DFT results

| compound | symmetry | functional | remark | formation energy from the elements [eV atom⁻¹] | experimental value |
|---|---|---|---|---|---|
| In4GaAlAs5P | Cm | DFT (PBE) | - | -0.3 | - |
| monoclinic Hf₅Zr₃N₈ | Cm | AM05 | doubtful: it includes the strain energy of another functional's geometry | -2.1 | - |
| hexagonal SnP (tin monophosphide) | P-6m2 | PET-OMAD-S (machine-learned potential) | - | 0.1 | - |
| orthorhombic YScAlN₃ | Imm2 | PET-OMAD-S (machine-learned potential) | - | -1.6 | - |
| tetragonal HfZr₃Se₈ | I-42m | SevenNet-0 (machine-learned potential) | - | -1.2 | - |
| orthorhombic LaAlO₃ (lanthanum aluminium oxide) | Imma | DFT (PBEsol) | - | -3.4 | LaAlO3 (perovskite, R-3c): formation enthalpy -1801.6 kJ/mol (298 K) |
| Ag2CdSn | P3m1 | DFT (PBE) | - | 0.1 | - |
| cubic Pb₂ZrTaO₆ | Fm-3m | MACE-MPA-0 (machine-learned potential) | - | -2.4 | - |
| tetragonal Li₆S₂ClI | P4/mmm | PBE+D3(BJ) | - | -1.5 | - |
| tetragonal SrTiO₃ (strontium titanium trioxide) | P4mm | DFT (PBEsol) | - | -3.2 | SrTiO3 (Pm-3m): formation enthalpy -398.9 kcal/mol, or -3.46 eV/atom |
| monoclinic SrMn₂VO₆ | C2/m | PBE+U | - | -2.4 | - |
| tetragonal GeSc₂Te₄ | I-4m2 | PET-OMAD-S (machine-learned potential) | - | -0.8 | - |
| tetragonal Mg₂B | P4₂/mnm | DFT (PBE) | - | 0.4 | - |
| trigonal GeHg₂SnO₅ | P3m1 | LAK | doubtful: it includes the strain energy of another functional's geometry | -1.0 | - |
| tetragonal Sn₂STe | P4/mmm | PET-MAD-S 1.6 (machine-learned potential) | - | -0.3 | - |
| tetragonal Mn₆SnGe | P4/mmm | SevenNet-l3i5 (machine-learned potential) | not the ground state | 0.0 | - |